Q: What does r2SCAN ΔSCF on r2SCAN+rVV10 geometries give for a B atom (bonded to 3 F, and to O of the surface) of intact adsorbed BF3 on clean m-ZrO<sub>2</sub>(-111) (areal coverage of 0.75 per square nanometer) (remark: not checked against measurements)?
A: The core-level B 1s binding-energy shift (relative to B bonded to 3 F in gaseous BF3) is -3.93 eV, the initial-state part of the B 1s shift (relative to B bonded to 3 F in gaseous BF3) is -1.30 eV and the final-state (screening) part of the B 1s shift (relative to B bonded to 3 F in gaseous BF3) is -2.63 eV.

Q: What does r2SCAN ΔSCF give for the complex formed by B incorporated on the Mg sublattice and Li incorporated on the Mg sublattice in MgO (#225) (charge 0, atom: B with 3 O at 1.40 to 1.43 Å, 2 Mg at 2.41 Å and 1 Li at 2.43 Å, part of the defect) (remark: such values missed their lab check, which had only other elements)?
A: The core-level B 1s binding-energy shift (relative to B on Mg's site at charge +1) is -0.64 eV, the initial-state part of the B 1s shift (relative to B on Mg's site at charge +1) is -0.68 eV and the final-state (screening) part of the B 1s shift (relative to B on Mg's site at charge +1) is 0.04 eV.

Q: What does RPBE ΔSCF on r2SCAN+rVV10 geometries give for a B atom (bonded to 3 Cl, and to 3 Co of the surface) of intact adsorbed BCl3 on Co(0001) (clean surface) (areal coverage of 1.19 per square nanometer) (remark: not checked against measurements; at best metastable, as a reacted form is lower)?
A: The core-level B 1s binding-energy shift (relative to B bonded to 3 Cl in gaseous BCl3, after adding the adsorbate-free surface's work function) is -3.39 eV.

Q: What does PBEsol ΔSCF on r2SCAN+rVV10 geometries give for a B atom (in BH2; bonded to 2 H, and to N and Ti of the surface) of the adsorbed product of the step BH3 → BH2* + H* on pristine TiN(100) (areal coverage of 0.86 per square nanometer) (remark: not checked against measurements; the product may have lower forms)?
A: The core-level B 1s binding-energy shift (relative to B bonded to 3 H in gaseous BH3, after adding the adsorbate-free surface's work function) is -6.11 eV.

Task: estimate the r2SCAN ΔSCF result for the complex formed by B incorporated on the In sublattice and interstitial H in cubic InP (#216) (charge -1, atom: B with 1 H at 1.21 Å and 3 P at 2.05 Å, part of the defect) (remark: such values missed their lab check, which had only other elements; one k-point can split like atoms by about 0.3 eV).
Answer: core-level B 1s binding-energy shift (relative to B on In's site at charge 0) -1.20 eV, initial-state part of the B 1s shift (relative to B on In's site at charge 0) -1.37 eV and final-state (screening) part of the B 1s shift (relative to B on In's site at charge 0) 0.17 eV

Q: What does r2SCAN ΔSCF on r2SCAN+rVV10 geometries give for a B atom (bonded to 3 C, and to O of the surface) of intact adsorbed BMe3 on hydroxylated monoclinic HfO<sub>2</sub> (-111) facet with 2.3 terminal OH and 2.3 μ-OH groups per nm² (areal coverage of 0.76 per square nanometer) (remark: not checked against measurements)?
A: The core-level B 1s binding-energy shift (relative to B bonded to 3 C in gaseous BMe3) is -2.37 eV, the initial-state part of the B 1s shift (relative to B bonded to 3 C in gaseous BMe3) is -0.69 eV and the final-state (screening) part of the B 1s shift (relative to B bonded to 3 C in gaseous BMe3) is -1.68 eV.

Q: What does r2SCAN ΔSCF give for Be incorporated on the B sublattice in c-BAs (charge -1, atom: B with 4 As at 2.06 to 2.08 Å, 3.4 Å from the defect) (remark: such values missed their lab check, which had only other elements; one k-point can split like atoms by about 0.3 eV)?
A: The core-level B 1s binding-energy shift (relative to the perfect crystal) is -0.44 eV, the initial-state part of the B 1s shift (relative to the perfect crystal) is -0.45 eV and the final-state (screening) part of the B 1s shift (relative to the perfect crystal) is 0.01 eV.